Calculations on Ni8In3GaTaTe8 in P63/mmc with r²SCAN+rVV10 yield a density of 8.21 g/cm³, an energy above competing phases of 95 meV/atom, a cohesive energy of 4.00 eV/atom and a states at Fermi level of 0.54 per eV per atom.
With DFT (r2SCAN), we obtain for Gd3SbO7 in Cmcm a density of 7.77 g/cm³, an energy above competing phases of -62 meV/atom and a cohesive energy of 6.29 eV/atom.
Calculations on LaCo2Si2 in P21/c with DFT (r2SCAN) yield a density of 6.25 g/cm³, an energy above competing phases of 17 meV/atom, a cohesive energy of 5.18 eV/atom and a states at Fermi level of 0.37 per eV per atom.
With DFT (r2SCAN), we obtain for lead pyrovanadate (Pb2V2O7) in C2/m a density of 5.84 g/cm³, an energy above competing phases of 6 meV/atom and a cohesive energy of 5.36 eV/atom. When Pb2V2O7 (chervetite, P21/c) is measured, the density is 6.31 g/cm³ (measured specific gravity).
Calculations on gadolinium pyrogermanate (Gd2Ge2O7) in P41212 with BEEF-vdW yield a density of 6.12 g/cm³. Experimentally, Gd2Ge2O7 (phase not stated) has a density of 6.7 g/cm³.
Calculations on NaLiBi2Te2Se2 in R-3m with r²SCAN+rVV10 yield a density of 6.39 g/cm³, an energy above competing phases of 36 meV/atom and a cohesive energy of 3.00 eV/atom.
Calculations on ZrTcN3 in Cmcm with DFT (r2SCAN) yield a density of 7.33 g/cm³, an energy above competing phases of 147 meV/atom, a cohesive energy of 6.03 eV/atom and a states at Fermi level of 0.46 per eV per atom.
Calculations on Li2Hf3N4 in R-3m with DFT (r2SCAN) yield a density of 10.51 g/cm³, an energy above competing phases of 40 meV/atom, a cohesive energy of 6.18 eV/atom and a states at Fermi level of 0.21 per eV per atom.
Calculations on Ca9Nb2O9 in I4/mmm with DFT (r2SCAN) yield a density of 3.97 g/cm³, an energy above competing phases of 93 meV/atom, a cohesive energy of 5.66 eV/atom and a states at Fermi level of 0.23 per eV per atom.
Calculations on Ti19Ge2S36 in P-3m1 with DFT (r2SCAN) yield a density of 3.27 g/cm³, an energy above competing phases of 20 meV/atom, a cohesive energy of 5.01 eV/atom and a states at Fermi level of 0.44 per eV per atom.
With DFT (r2SCAN), we obtain for rhombohedral samarium aluminate a density of 7.21 g/cm³ and an energy above competing phases of -36 meV/atom. Experimentally, SmAlO3 (tetragonal) has a density of 7.153 g/cm³ (X-ray density, X-ray powder diffraction).
With r²SCAN+rVV10, we obtain for BeZnSi2P4 in I-4 a density of 2.99 g/cm³, an energy above competing phases of 10 meV/atom and a cohesive energy of 4.09 eV/atom.
Calculations on SrLa2O4 in R-3m with r²SCAN+U yield a density of 6.04 g/cm³ and an energy above competing phases of 22 meV/atom.
Calculations on La2Au in Pnma with DFT (r2SCAN) yield a density of 8.56 g/cm³, an energy above competing phases of -5 meV/atom, a cohesive energy of 4.38 eV/atom and a states at Fermi level of 0.90 per eV per atom.
With DFT (r2SCAN), we obtain for Cr8Ni3Zn in C2/m a density of 7.38 g/cm³, an energy above competing phases of 71 meV/atom, a cohesive energy of 3.58 eV/atom and a states at Fermi level of 0.37 per eV per atom.
With r²SCAN+rVV10, we obtain for LaAcN2 in Pc (spin polarisation off) a density of 8.21 g/cm³ and a cohesive energy of 5.89 eV/atom.
Calculations on Zn20BeS20 in P1 with DFT (r2SCAN) yield a density of 4.06 g/cm³, an energy above competing phases of 50 meV/atom and a cohesive energy of 3.17 eV/atom.
With r²SCAN+rVV10, we obtain for VTc2Ge in Fm-3m a density of 9.76 g/cm³, an energy above competing phases of -38 meV/atom, a cohesive energy of 5.96 eV/atom and a states at Fermi level of 0.47 per eV per atom.
Calculations on Cs2Nb3F9 in C2/m with r²SCAN+rVV10 yield a density of 4.54 g/cm³, an energy above competing phases of -5 meV/atom and a cohesive energy of 5.19 eV/atom.
Calculations on W3Si4 in I4/mmm with DFT (r2SCAN) yield a density of 11.46 g/cm³, an energy above competing phases of -3 meV/atom, a cohesive energy of 6.35 eV/atom and a states at Fermi level of 0.15 per eV per atom.
Calculations on Ta3Ga7Al2 in C2/m with DFT (r2SCAN) yield a density of 9.65 g/cm³, an energy above competing phases of 8 meV/atom, a cohesive energy of 4.50 eV/atom and a states at Fermi level of 0.15 per eV per atom.
With DFT (r2SCAN), we obtain for Cs2PrTe2I in P-3m1 a density of 4.70 g/cm³ and an energy above competing phases of 30 meV/atom.
Calculations on Sc4V3SiO16 in C222 with r²SCAN+U yield a density of 3.69 g/cm³, an energy above competing phases of 65 meV/atom and a states at Fermi level of 0.17 per eV per atom.
Calculations on GeIrO2 in P-3 with DFT (r2SCAN) yield a density of 7.66 g/cm³, an energy above competing phases of 323 meV/atom, a cohesive energy of 5.21 eV/atom and a states at Fermi level of 0.33 per eV per atom.
With DFT (r2SCAN), we obtain for gallium antimonate (GaSbO4) in P21/c a density of 6.54 g/cm³, an energy above competing phases of -100 meV/atom and a cohesive energy of 4.59 eV/atom. In experiments on GaSbO4 (rutile, P42/mnm), the density is 6.54 g/cm³.
With r²SCAN+rVV10, we obtain for Bi2OS2 in P4/nmm a density of 7.63 g/cm³, an energy above competing phases of -5 meV/atom and a cohesive energy of 3.61 eV/atom.
Calculations on HfMo2O8 in P63/m with DFT (r2SCAN) yield a density of 3.38 g/cm³, an energy above competing phases of 35 meV/atom and a cohesive energy of 6.18 eV/atom.
Calculations on C2N2Se in Cmce with r²SCAN+rVV10 yield a density of 2.16 g/cm³, an energy above competing phases of 731 meV/atom and a cohesive energy of 4.83 eV/atom.
Calculations on HoPdSb in Pnma with DFT (r2SCAN) yield a density of 9.99 g/cm³, an energy above competing phases of 104 meV/atom and a states at Fermi level of 0.05 per eV per atom.
Calculations on Ni8Zn3GeSi12 in Imm2 with DFT (r2SCAN) yield a density of 5.61 g/cm³, an energy above competing phases of 20 meV/atom, a cohesive energy of 4.57 eV/atom and a states at Fermi level of 0.23 per eV per atom.
Calculations on Hf2TaWC4 in P63/mmc with DFT (r2SCAN) yield a density of 13.96 g/cm³, an energy above competing phases of 32 meV/atom, a cohesive energy of 8.14 eV/atom and a states at Fermi level of 0.23 per eV per atom.
With DFT (r2SCAN), we obtain for Co3Ni2Pt in C2 a density of 11.73 g/cm³, an energy above competing phases of 55 meV/atom, a cohesive energy of 4.89 eV/atom and a states at Fermi level of 0.81 per eV per atom.